DFT results

[LDA] Mn2AlB2 MAB phase (remark: doubtful: it includes the strain energy of another functional's geometry): energy of formation = -0.5 eV per atom
[MACE-MPA-0+D3(BJ) (machine-learned potential)] Al4Se3S [P3m1]: energy of formation = -0.7 eV per atom
[PBE] MnFe2Pd9 [#123]: energy of formation = -0.1 eV per atom
[SevenNet-l3i5 (machine-learned potential)] LaInO3 [#156]: energy of formation = -2.4 eV per atom